Ti2TaNbRu4 in P4/mmm, periodic 2/2 multilayer; MACE-MPA-0 (machine-learned potential); ΔE_f -0.53 eV/atom
TaWS2Se2 in Pm; rev-vdW-DF2 (remark: doubtful: it includes the strain energy of another functional's geometry); ΔE_f -0.87 eV/atom